Calculated properties

formula, system, functional, remark, result
"disordered RuO2 layer on Ru(0001), with 3.8 OH per nm² (a model of ruthenium's native oxide)", "reaction Mo(NMe2)4 → C8H23MoN4* + H* (by C-H scission; Mo(NMe2)4 = tetrakis(dimethylamido)molybdenum), 1.57 nm² cell, gas at 10 Pa", transition-state theory on optB88-vdW//r²SCAN+rVV10, "r2SCAN+rVV10 missed its lab check on sticking probabilities; a structure isn't fully relaxed; includes a change of the surface's moments; includes a rearrangement of the surface; its electronic state is in doubt; one patch of a glass that a learned potential made; the product can fall back, so it assumes a further step that takes 1 s; with estimated vibrations", "log10 of the net rate per site in s⁻¹, ignoring competing reactions (150 °C) -4.7; log10 of the net rate per site in s⁻¹, ignoring competing reactions (250 °C) -3.8; log10 of the net rate per site in s⁻¹, ignoring competing reactions (350 °C) -3.2; log10 of the net rate per site in s⁻¹, ignoring competing reactions (450 °C) -2.7"
non-crystalline SiO2 with 4.1 surface OH groups per square nanometer, "reaction O-H* + Ru(EtCp)(NC4H4) → O-Ru(NC4H4)* + EtCpH (Ru(EtCp)(NC4H4) = (ethylcyclopentadienyl)(pyrrolyl)ruthenium), in-plane cell area 1.45 nm², pressure of the gas 10 Pa", transition-state theory on optB88-vdW//r²SCAN+rVV10, r2SCAN+rVV10 missed its lab check on sticking probabilities; a lower path may exist; an upper limit; one patch of a glass that a learned potential made; the adsorbed and transition states count from slightly different forms of the surface; the reference surface relaxed to a lower form; the slab has a lower form, "log10 of the net rate per site in s⁻¹, ignoring competing reactions (150 °C) -17.7; log10 of the net rate per site in s⁻¹, ignoring competing reactions (250 °C) -10.9; log10 of the net rate per site in s⁻¹, ignoring competing reactions (350 °C) -7.2; log10 of the net rate per site in s⁻¹, ignoring competing reactions (450 °C) -5.6"
amorphous HfO2 with 6.7 OH per nm², "reaction O-[C3H9Si]* + HfI4 → O-HfI3* + [C3H9Si]I at a full inhibitor layer of (dimethylamino)trimethylsilane (bound by SiMe3(NMe2) + H* → SiC3H9* + C2H7N; 2.5 per nm²), 1.19 nm² cell, gas at 10 Pa", transition-state theory on r²SCAN+rVV10, not checked against measurements; one patch of a glass that a learned potential made; with estimated vibrations, "log10 of the net rate per site in s⁻¹, ignoring competing reactions (150 °C) -15.9; log10 of the net rate per site in s⁻¹, ignoring competing reactions (250 °C) -13.2; log10 of the net rate per site in s⁻¹, ignoring competing reactions (350 °C) -11.3"
clean Cu(111) surface, "reaction SiH3(NSi2H6) → SiH3* + NSi2H6* at a full inhibitor layer of butanethiol (bound by BuSH → C4H9S* + ½ H2; 6.1 per nm²), in-plane cell area 1.48 nm², pressure of the gas 10 Pa", transition-state theory on optB88-vdW//r²SCAN+rVV10, "not checked against measurements; an inhibitor lifts off the surface, over an unknown barrier; from a constrained structure, not a true saddle; includes a rearrangement of the surface; the final products' energy is unknown; the inhibitors move aside, over an unknown barrier; with estimated vibrations", "log10 of the net rate per site in s⁻¹, ignoring competing reactions (150 °C) -40.6; log10 of the net rate per site in s⁻¹, ignoring competing reactions (250 °C) -33.2; log10 of the net rate per site in s⁻¹, ignoring competing reactions (350 °C) -28.2"
non-crystalline Ta2O5 (OH coverage 4.7 nm⁻²) carrying the Ru(chd)(CO)2* fragment of Ru(chd)(CO)3 → Ru(chd)(CO)2* + CO, "reaction Ru(chd)(CO)2* + H2 → Ru(chd)(CO)(H2)* + CO, in-plane cell area 1.27 nm², pressure of the gas 10 Pa", transition-state theory on optB88-vdW//r²SCAN+rVV10, not checked against measurements; one patch of a glass that a learned potential made; the ligand could probably leave far faster unaided; the precursor's own reaction is doubtful; the slab has a lower form; with estimated vibrations, "log10 of the net rate per site in s⁻¹, ignoring competing reactions (150 °C) -15.6; log10 of the net rate per site in s⁻¹, ignoring competing reactions (250 °C) -11.9; log10 of the net rate per site in s⁻¹, ignoring competing reactions (350 °C) -9.3; log10 of the net rate per site in s⁻¹, ignoring competing reactions (450 °C) -7.5"
clean Co(0001) surface, "reaction Mo(NtBu)2(NMe2)2 → C12H29MoN4* + H* (by C-H scission; Mo(NtBu)2(NMe2)2 = bis(tert-butylimido)bis(dimethylamido)molybdenum), in-plane cell area 1.47 nm², pressure of the gas 10 Pa", transition-state theory on optB88-vdW//r²SCAN+rVV10, r2SCAN+rVV10 missed its lab check on sticking probabilities; assumes that the H is carried off; with estimated vibrations, "log10 of the net rate per site in s⁻¹, ignoring competing reactions (150 °C) 4.1; log10 of the net rate per site in s⁻¹, ignoring competing reactions (250 °C) 4.1; log10 of the net rate per site in s⁻¹, ignoring competing reactions (350 °C) 4.1; log10 of the net rate per site in s⁻¹, ignoring competing reactions (450 °C) 4.0"
OH-terminated a-MoO3 (4.1 OH/nm²) as a model for molybdenum native oxide, "reaction [C2H5O]* + MoO2Cl2 → Cl* + [C2H5O]MoO2Cl at a full inhibitor layer of ethanol (bound by EtOH + OH* → C2H5O* + H2O; 3.4 per nm²), less one molecule per cell,, in-plane cell area 1.46 nm², pressure of the gas 10 Pa", transition-state theory on rev-vdW-DF2//r²SCAN+rVV10, "not checked against measurements; from a constrained structure, not a true saddle; in the adsorbed product the ligand only bridges to the surface; one patch of a glass that a learned potential made; the constraint may raise the top; the products lie above the transition state; with estimated vibrations", "log10 of the net rate per site in s⁻¹, ignoring competing reactions (250 °C) -0.2; log10 of the net rate per site in s⁻¹, ignoring competing reactions (400 °C) -0.4; log10 of the net rate per site in s⁻¹, ignoring competing reactions (550 °C) -0.5"
"Cu2O(100) with 5.6 bridging OH per nm² (a model of copper's native oxide), carrying the product of O-H* + Mo(NMe2)4 → O-Mo(NMe2)3* + HNMe2", "reaction Mo(NMe2)3* + H2 → MoH(NMe2)2* + HNMe2, in-plane cell area 1.43 nm², pressure of the gas 10 Pa", transition-state theory on HSE06-D3(BJ)//r²SCAN+rVV10, not checked against measurements; a structure isn't fully relaxed; its electronic state is in doubt, "log10 of the net rate per site in s⁻¹, ignoring competing reactions (150 °C) -11.6; log10 of the net rate per site in s⁻¹, ignoring competing reactions (250 °C) -9.0; log10 of the net rate per site in s⁻¹, ignoring competing reactions (350 °C) -7.2; log10 of the net rate per site in s⁻¹, ignoring competing reactions (450 °C) -6.0"
"bare CoSi2(111), ending in a Si-Co-Si trilayer", "reaction [C6H6N]* + MoCl5 → Cl* + [C6H6N]MoCl4 at a full inhibitor layer of aniline (bound by aniline → C6H6N* + H*; 3.6 per nm²), 1.10 nm² cell, gas at 10 Pa", transition-state theory on optB88-vdW//r²SCAN+rVV10, "not checked against measurements; an unconfirmed saddle; the adsorbed precursor is ionized, so this holds only at about one per cell; with estimated vibrations", "log10 of the net rate per site in s⁻¹, ignoring competing reactions (250 °C) -8.3; log10 of the net rate per site in s⁻¹, ignoring competing reactions (400 °C) -6.8; log10 of the net rate per site in s⁻¹, ignoring competing reactions (550 °C) -5.9"
β-Si3N4(0001) with 6.0 OH/nm² and 6.0 NH/nm², "reaction O-H* + Ru(C6H6)(chd) → O-Ru(chd)(C6H6·H)* (Ru(C6H6)(chd) = (benzene)(1,3-cyclohexadiene)ruthenium), in-plane cell area 1.50 nm², pressure of the gas 10 Pa", transition-state theory on HSE06-D3(BJ)//r²SCAN+rVV10, "r2SCAN+rVV10 missed its lab check on sticking probabilities; a lower path may exist; the product can fall back, so it assumes a further step that takes 1 s; the slab has a lower form; with estimated vibrations", "log10 of the net rate per site in s⁻¹, ignoring competing reactions (150 °C) -21.3; log10 of the net rate per site in s⁻¹, ignoring competing reactions (250 °C) -20.2; log10 of the net rate per site in s⁻¹, ignoring competing reactions (350 °C) -19.3; log10 of the net rate per site in s⁻¹, ignoring competing reactions (450 °C) -18.7"
bare Mo(110), "reaction Mo(CO)6 → Mo(CO)6* (between the inhibitors) at a full inhibitor layer of trimethylamine (bound by NMe3 → C3H8N* + ½ H2; 3.3 per nm²), 1.54 nm² cell, gas at 10 Pa", transition-state theory on rev-vdW-DF2//r²SCAN+rVV10, "not checked against measurements; from a constrained structure, not a true saddle; the top may be a constrained point on the way into the layer; the top may be too high; with estimated vibrations", "log10 of the net rate per site in s⁻¹, ignoring competing reactions (150 °C) -1.6; log10 of the net rate per site in s⁻¹, ignoring competing reactions (250 °C) -1.9; log10 of the net rate per site in s⁻¹, ignoring competing reactions (350 °C) -2.1"
clean W(110) surface, "reaction MoO2Br2 → MoO2Br2* (between the inhibitors) at a full inhibitor layer of butanethiol (bound by BuSH → C4H9S* + ½ H2; 6.1 per nm²), less one molecule per cell,, in-plane cell area 1.48 nm², pressure of the gas 10 Pa", transition-state theory on rev-vdW-DF2//r²SCAN+rVV10, "not checked against measurements; from a constrained structure, not a true saddle; other bonds change too; the adsorbed precursor is ionized, so this holds only at about one per cell; the inhibitors move aside, over an unknown barrier; the reference layer relaxed to a lower form; the top may be a constrained point on the way into the layer; with estimated vibrations", "log10 of the net rate per site in s⁻¹, ignoring competing reactions (250 °C) -0.6; log10 of the net rate per site in s⁻¹, ignoring competing reactions (400 °C) -0.7; log10 of the net rate per site in s⁻¹, ignoring competing reactions (550 °C) -0.7"
"amorphous WO3 surface bearing 4.1 OH groups per square nanometer, a model of the native oxide on W metal", "reaction [C2H3O2]* + MoCl5 → Cl* + [C2H3O2]MoCl4 at a full inhibitor layer of acetic acid (bound by AcOH + OH* → C2H3O2* + H2O; 3.4 per nm²), in-plane cell area 1.46 nm², pressure of the gas 10 Pa", transition-state theory on optB88-vdW//r²SCAN+rVV10, "not checked against measurements; from a constrained structure, not a true saddle; one patch of a glass that a learned potential made; with estimated vibrations", "log10 of the net rate per site in s⁻¹, ignoring competing reactions (250 °C) -8.5; log10 of the net rate per site in s⁻¹, ignoring competing reactions (400 °C) -6.9; log10 of the net rate per site in s⁻¹, ignoring competing reactions (550 °C) -5.8"
clean Ru(0001) surface, "reaction Ru(tmm)(CO)3 → Ru(tmm)(CO)2* + CO* (Ru(tmm)(CO)3 = tricarbonyl(trimethylenemethane)ruthenium) at a full inhibitor layer of butyl(dimethylamino)dimethylsilane (bound by SiMe2(nBu)(NMe2) → SiC8H20N* + ½ H2; 1.9 per nm²), less one molecule per cell,, in-plane cell area 1.57 nm², pressure of the gas 10 Pa", transition-state theory on optB88-vdW//r²SCAN+rVV10, "not checked against measurements; the product can fall back, so it assumes a further step that takes 1 s; with estimated vibrations", "log10 of the net rate per site in s⁻¹, ignoring competing reactions (150 °C) -1.5; log10 of the net rate per site in s⁻¹, ignoring competing reactions (250 °C) -1.2; log10 of the net rate per site in s⁻¹, ignoring competing reactions (350 °C) -1.0"
"bare cubic TaN(100), distorted", "reaction hexyne → C6H9* + H* (by C-H scission, with the H going to the surface's N; hexyne = 3-hexyne), 1.54 nm² cell, gas at 10 Pa", transition-state theory on rev-vdW-DF2//r²SCAN+rVV10, "this method missed its lab check on sticking probabilities; a structure isn't fully relaxed; its electronic state is in doubt; other bonds change too; the ideal slab's distortion is peculiar to this cell; the product can fall back, so it assumes a further step that takes 1 s; with estimated vibrations", "log10 of the net rate per site in s⁻¹, ignoring competing reactions (150 °C) -3.9; log10 of the net rate per site in s⁻¹, ignoring competing reactions (250 °C) -3.2; log10 of the net rate per site in s⁻¹, ignoring competing reactions (350 °C) -2.9; log10 of the net rate per site in s⁻¹, ignoring competing reactions (450 °C) -2.9"
"Si(100)-(2×1), with one OH and one H on each dimer, and every OH on the same side of the row", "reaction O-H* + Hf(NEtMe)4 → O-Hf(NEtMe)3* + HNEtMe (Hf(NEtMe)4 = tetrakis(ethylmethylamido)hafnium), 1.18 nm² cell, gas at 10 Pa", transition-state theory on HSE06-D3(BJ)//r²SCAN+rVV10, r2SCAN+rVV10 missed its lab check on sticking probabilities; an upper limit; crowded by its periodic images; no saddle was found, "log10 of the net rate per site in s⁻¹, ignoring competing reactions (150 °C) 4.1; log10 of the net rate per site in s⁻¹, ignoring competing reactions (250 °C) 4.1; log10 of the net rate per site in s⁻¹, ignoring competing reactions (350 °C) 4.0; log10 of the net rate per site in s⁻¹, ignoring competing reactions (450 °C) 4.0"
bare TiN(100), "reaction RuO4 → RuO4* (between the inhibitors) at a full inhibitor layer of 1-hexyne (bound by BuCCH → C6H9* + ½ H2; 5.6 per nm²), 1.78 nm² cell, gas at 10 Pa", transition-state theory on rev-vdW-DF2//r²SCAN+rVV10, "not checked against measurements; from a constrained structure, not a true saddle; its electronic state is in doubt; other bonds change too; the adsorbed precursor is ionized, so this holds only at about one per cell; the inhibitors move aside, over an unknown barrier; the top may be a constrained point on the way into the layer; with estimated vibrations", "log10 of the net rate per site in s⁻¹, ignoring competing reactions (150 °C) 3.1; log10 of the net rate per site in s⁻¹, ignoring competing reactions (250 °C) 2.7; log10 of the net rate per site in s⁻¹, ignoring competing reactions (350 °C) 2.4"
non-crystalline TiO2 with 4.1 surface OH groups per square nanometer, "reaction O-H* + Ru(EtCp)(NC4H4) → O-Ru(EtCp)* + pyrrole (Ru(EtCp)(NC4H4) = (ethylcyclopentadienyl)(pyrrolyl)ruthenium), in-plane cell area 1.46 nm², pressure of the gas 10 Pa", transition-state theory on r²SCAN+rVV10, this method missed its lab check on sticking probabilities; one patch of a glass that a learned potential made, "log10 of the net rate per site in s⁻¹, ignoring competing reactions (150 °C) 1.2"
"(0001) surface of wurtzite CoO bearing 5.7 bridging OH groups per square nanometre, representing cobalt native oxide", "reaction MoO2Cl2 → MoO2Cl* + Cl* at a full inhibitor layer of aniline (bound by aniline + OH* → C6H6N* + H2O; 3.6 per nm²), less one molecule per cell,, in-plane cell area 1.40 nm², pressure of the gas 10 Pa", transition-state theory on HSE06-D3(BJ)//r²SCAN+rVV10, "not checked against measurements; from a constrained structure, not a true saddle; other bonds change too; the constraint may raise the top; with estimated vibrations", "log10 of the net rate per site in s⁻¹, ignoring competing reactions (250 °C) 4.2; log10 of the net rate per site in s⁻¹, ignoring competing reactions (400 °C) 4.2; log10 of the net rate per site in s⁻¹, ignoring competing reactions (550 °C) 4.1"
OH-terminated hexagonal La2O3(0001) at a coverage of 10.0 OH nm⁻², "reaction O-H* + HfCp(NMe2)3 → O-Hf(C5H5)(NMe2)2* + HNMe2 (HfCp(NMe2)3 = (cyclopentadienyl)tris(dimethylamido)hafnium), in-plane cell area 1.20 nm², pressure of the gas 10 Pa", transition-state theory on r²SCAN+rVV10, "this method missed its lab check on sticking probabilities; includes a rearrangement of the surface; the slab has a lower form; the surface has many forms, and lower ones may exist", "log10 of the net rate per site in s⁻¹, ignoring competing reactions (150 °C) 4.1; log10 of the net rate per site in s⁻¹, ignoring competing reactions (250 °C) 4.0; log10 of the net rate per site in s⁻¹, ignoring competing reactions (350 °C) 3.3; log10 of the net rate per site in s⁻¹, ignoring competing reactions (450 °C) 2.1"
non-crystalline Al2O3 with 7.2 surface OH groups per square nanometer, "reaction O-[C3H9Si]* + WOCl4 → O-WOCl3* + [C3H9Si]Cl at a full inhibitor layer of (dimethylamino)trimethylsilane (bound by SiMe3(NMe2) + H* → SiC3H9* + C2H7N; 2.7 per nm²), less one molecule per cell,, in-plane cell area 1.11 nm², pressure of the gas 10 Pa", transition-state theory on rev-vdW-DF2//r²SCAN+rVV10, not checked against measurements; one patch of a glass that a learned potential made; the slab has a lower form; with estimated vibrations, "log10 of the net rate per site in s⁻¹, ignoring competing reactions (250 °C) -2.5; log10 of the net rate per site in s⁻¹, ignoring competing reactions (400 °C) -2.1; log10 of the net rate per site in s⁻¹, ignoring competing reactions (550 °C) -1.8"
hydroxylated wurtzite ZnO(0001) (5.6 bridging OH/nm²), "reaction HfCl4 → HfCl3* + Cl* at a full inhibitor layer of (dimethylamino)trimethylsilane (bound by SiMe3(NMe2) + H* → SiC3H9* + C2H7N; 2.8 per nm²), less one molecule per cell,, in-plane cell area 1.44 nm², pressure of the gas 10 Pa", transition-state theory on ωB97M-V//r²SCAN+rVV10, "not checked against measurements; the polar slab has an unscreened field; the product can fall back, so it assumes a further step that takes 1 s; with estimated vibrations", "log10 of the net rate per site in s⁻¹, ignoring competing reactions (150 °C) -5.5; log10 of the net rate per site in s⁻¹, ignoring competing reactions (250 °C) -4.3; log10 of the net rate per site in s⁻¹, ignoring competing reactions (350 °C) -3.5"
hydroxylated monoclinic ZrO2 (-111) surface with a bridging OH density of 4.5 nm⁻², "reaction C2H5O* + H2 → EtOH + H* at a full inhibitor layer of ethanol (bound by EtOH + OH* → C2H5O* + H2O; 4.5 per nm²), in-plane cell area 1.33 nm², pressure of the gas 10 Pa", transition-state theory on rev-vdW-DF2//r²SCAN+rVV10, r2SCAN+rVV10 missed its lab check on layers' densities and losses, "log10 of the net rate per site in s⁻¹, ignoring competing reactions (150 °C) -16.1; log10 of the net rate per site in s⁻¹, ignoring competing reactions (250 °C) -11.7; log10 of the net rate per site in s⁻¹, ignoring competing reactions (350 °C) -8.8; log10 of the net rate per site in s⁻¹, ignoring competing reactions (450 °C) -6.8"
"4H-SiC(0001), with one H on each top Si atom", "reaction Si-H* + MoCl5 → Si-Cl* + MoHCl4, 0.98 nm² cell, gas at 10 Pa", transition-state theory on optB88-vdW//r²SCAN+rVV10, r2SCAN+rVV10 missed its lab check on sticking probabilities; on the hexagonally stacked one of this polytype's two terraces, "log10 of the net rate per site in s⁻¹, ignoring competing reactions (150 °C) -12.3; log10 of the net rate per site in s⁻¹, ignoring competing reactions (250 °C) -10.1; log10 of the net rate per site in s⁻¹, ignoring competing reactions (350 °C) -8.6; log10 of the net rate per site in s⁻¹, ignoring competing reactions (450 °C) -7.5"
NiAl(110) (clean surface), "reaction HfCp(NMe2)3 → Hf(NMe2)3* + C5H5* (HfCp(NMe2)3 = (cyclopentadienyl)tris(dimethylamido)hafnium), in-plane cell area 0.92 nm², pressure of the gas 10 Pa", transition-state theory on optB88-vdW//r²SCAN+rVV10, r2SCAN+rVV10 missed its lab check on sticking probabilities; a lower path may exist; crowded by its periodic images; with estimated vibrations, "log10 of the net rate per site in s⁻¹, ignoring competing reactions (150 °C) -13.8; log10 of the net rate per site in s⁻¹, ignoring competing reactions (250 °C) -12.3; log10 of the net rate per site in s⁻¹, ignoring competing reactions (350 °C) -11.5; log10 of the net rate per site in s⁻¹, ignoring competing reactions (450 °C) -12.2"